asymmetric 52.2° grain boundary (5 -11 3)/(-5 -9 7) (Σ31) in CsCl-type IrAl by RPBE (remark: not checked against measurements; may depend on the cell's size) => grain boundary energy 1.3 J/m²
oxygen vacancy in amorphous Ga₂O₃, averaged over sites, Fermi level at EC, chemical potential from ½O₂ by HSE06 hybrid DFT (remark: a learned potential made the glass; not checked against measurements) => formation energy (charge +2) 5.08 eV, formation energy (charge 0) 3.92 eV
reaction HCl* + O* → OH* + Cl* on Ni/Si-terminated NiSi(010) (axes b < a < c) by r2SCAN+rVV10//rev-vdW-DF2 (remark: not checked against measurements) => reaction energy (each species adsorbed separately) -1.28 eV
the bcc Mo(110) / fcc Ir(111) junction, the lowest in energy of 3 small samples, listed from the bottom up, matched at 14:15 surface cells, strained by up to 1.1%, each crystal's close-packed rows turned from the last one's by 11°, with about 25% of the atoms exchanged at random between the two interfacial planes by r2SCAN meta-GGA (remark: this method missed its lab check; the mixing is imposed, and needn't be stable) => work of adhesion (between the lower Mo and the upper Ir, including the energy of unmixing) 5.59 J/m²
a-Si₃N₄ with an areal density of 4.3 per nm² for NH₂ and 4.3 per nm² for NH, reaction C5HF6O2* + H2 → Hhfac + H* at a full inhibitor layer of hexafluoroacetylacetone (enol) (bound by Hhfac + NH2* → C5HO2F6* + NH3; 1.7 per nm²), A = 1.16 nm², P = 10 Pa by transition-state theory on HSE06-D3(BJ)//r2SCAN+rVV10 (remark: r2SCAN+rVV10 missed its lab check on layers' densities and losses; its edge-sharing tetrahedra may be unusually reactive; one patch of a glass that a learned potential made; the slab has a lower form) => log10 of the net rate per site in s⁻¹, ignoring competing reactions (150 °C) -22.7, log10 of the net rate per site in s⁻¹, ignoring competing reactions (250 °C) -18.0, log10 of the net rate per site in s⁻¹, ignoring competing reactions (350 °C) -14.8, log10 of the net rate per site in s⁻¹, ignoring competing reactions (450 °C) -12.5
the reaction C6H6* → cyclo[CCHCHCHCHCH]* + H* on Si-terminated C54-TiSi2(111) precovered with 18.4 Si per nm², 1.36 nm² cell by harmonic transition-state theory on optB88-vdW//rev-vdW-DF2 (remark: the same calculation in rev-vdW-DF2 missed its lab check on clean surfaces' barriers; the surface itself rearranges; the layer rearranges into a lower form than its reference; the layer is metastable; only an estimate, as no saddle converged) => log10 of the reaction probability per collision from the gas (300 °C) -0.8
zinc telluride (ZnTe) [F4̄3m], coherent twin boundary with (111) as the twin plane, rotational twin by r2SCAN meta-GGA => expansion normal to the fault 0.018 Å, step in an electron's potential energy across the fault (going towards the cation face) -0.009 eV
dissociation of adsorbed Zn(C₂H₅)F into adsorbed Zn(C₂H₅) and F on W(110) by rev-vdW-DF2 (remark: this method missed its lab check; an adsorbate has partly split; no saddle, as the path falls straight to the products; the top lies below the separated reactants or products) => energy of the proposed path's top above the adsorbed reactant -0.03 eV